Simulation summary

Task: estimate the DFT (LDA) result for RbCrSe2 (R-3m) (↑↓↑↓ spin order).
Answer: maximum local spin moment 2.746 Bohr magnetons and energy relative to the ferromagnetically initialized state 63.02 meV per Cr atom

Q: What does DFT-PBEsol give for LaNi2Ga (P63/mmc)?
A: The crystal density is 7.660 g/cm3, the mean nearest-neighbour distance is 2.524 Å, the lattice constant a is 4.160 Å, the c-axis length is 9.434 Å and the mean La-site bond distance (CN = 2) is 2.781 Å.

Q: What does WC give for Li2PbGeS3Se (Cmc21) (Cm atomic arrangement with 39% mixed pairs)?
A: The hole effective mass (harmonic mean over directions) is 0.640 m₀.

Q: What does DFT (LDA) give for Cu2FeGeSe4 (Pmn21) (remark: not the ground state; doubtful: it includes the strain energy of another functional's geometry)?
A: The E_f is 0.0 eV atom⁻¹.

Task: estimate the DFT-r2SCAN result for Fe3Pd3Mn2 (Pmmm) (biaxial ε∥ = -1.6%, (001) plane) (remark: not the ground state).
Answer: lattice constant a 3.452 Å, lattice constant b 3.877 Å, c-axis length 8.295 Å, crystal density 8.924 g/cm3, mean nearest-neighbour distance 2.596 Å and shortest center-to-vertex distance in the Fe coordination polyhedron 2.596 Å

Task: estimate the DD-RSH-CAM result for Cs3RhCl6 (R-3).
Answer: calculated energy gap 6.2 eV

Q: What does PET-OMAD-S (machine-learned potential) give for InBN2 (R3m)?
A: The min. optical phonon freq. at Γ (imag. as negative) is 190.5 cm-1.

Task: estimate the DFT-PBEsol result for In3Ag2Co2Sb3 (P3m1).
Answer: V/N 21 Å^3/atom

Task: estimate the DFT-r2SCAN result for Sc3IrZn2 (P4/mmm).
Answer: V/N 18 Å^3/atom

Task: estimate the rev-vdW-DF2 result for Sb3AsS3 (R-3m) (+0.75% biaxial strain in the (0001) plane).
Answer: V/N 25 Å^3/atom

Task: estimate the DFT (LDA) result for PbCdSe2 (P3m1).
Answer: electron band mass 0.20 m₀

Q: What does DFT-r2SCAN give for CrCo2NiN (P4/mmm)?
A: The mean density of states in a window of roughly ±0.2 eV centred on EF is 0.757 states/eV per atom, the spin polarization ratio near the Fermi energy is -12.79 % and the maximum local spin moment is 2.331 Bohr magnetons.